Simulation summary

low-density amorphous InGaZnO4 (5.53 g/cm³), O atom (neighbours In at 2.05 Å (which has 4 O), In at 2.21 Å (5 O), In at 2.22 Å (5 O); 3.24 Å from the defect) at an O vacancy (charge +1; the missing O was bonded to 1 In, 1 Ga and 1 Zn; nearest metals Ga at 1.9 Å, In at 2.1 Å, Zn at 2.7 Å, Zn at 2.8 Å and Zn at 3.4 Å) by r²SCAN (remark: a learned potential made the glass; it may ionize in a larger cell; this form is never the stable one in HSE06) → Ns↑ − Ns↓ in the atom's PAW sphere 0.004 electrons, p-orbital spin population in the atom's PAW sphere 0.054 electrons
low-cristobalite SiO2 (101) facet terminated by single silanols at 4.9/nm², Cl atom (in C3H7Cl2Si; bonded to Si; accepting an H bond from O; one of 2 alike) of the adsorbed product of the step O-H* + Si(nPr)Cl3 → O-Si(nPr)Cl2* + HCl, at a coverage of 0.61/nm² by r2SCAN on r2SCAN+rVV10 geometries (remark: the product may have lower forms) → Cl Bader charge (ground state) -0.74 e, QTAIM charge of Cl in the presence of the core hole, including the hole's charge 0.02 e, adsorbate's uptake of Bader electrons in response to core ionisation (overstates the charge transfer) 0.10, spread of initial-state Cl 2p3/2 binding-energy shifts over like sites (maximum minus minimum) 0.12 eV